DFT results

orthorhombic Sn$_{2}$PtCdO$_{6}$ [Cmmm, no. 65] by DFT (PBEsol) → V/N 12.6 A^3/atom
rhombohedral Mo$_{4}$Nb$_{3}$ [R$\bar{3}$m, no. 166] by DFT (PBEsol) → V/N 16.2 A^3/atom
Ba2PdO4 [Cmmm] by DFT-LDA → V/N 18.4 A^3/atom
SrZnCdF6 [P312], +2% biaxial strain in the (0001) plane by DFT-LDA → V/N 14.5 A^3/atom
rhombohedral Al$_{2}$Ga$_{3}$P$_{2}$Sb$_{3}$ [R3m, no. 160], (0001) plane strained biaxially by +0.5% by PET-OMAD-S (machine-learned potential) → V/N 25.2 A^3/atom
Al4CN2O [I-42m], at 3 GPa by DFT (r2SCAN) → V/N 10.6 A^3/atom
zinc-blende SnC [F-43m] by AFQMC → V/N 15.9 A^3/atom
monoclinic Bi$_{2}$CaSrF$_{10}$ [C2, no. 5] by PET-MAD-S 1.6+D3(BJ) (machine-learned potential) → V/N 13.7 A^3/atom
monoclinic CsLa$_{2}$NaTe$_{4}$ [P2/m, no. 10] by B3LYP → V/N 42.5 A^3/atom
trigonal AsSeCl [P3m1, no. 156] by r²SCAN+D3(BJ) → V/N 23.9 A^3/atom
orthorhombic NiY$_{2}$P [Amm2, no. 38] by mBEEF → V/N 20.4 A^3/atom
rhombohedral Al$_{3}$PdZr$_{2}$ [R$\bar{3}$m, no. 166] by DFT (r2SCAN) → V/N 17.3 A^3/atom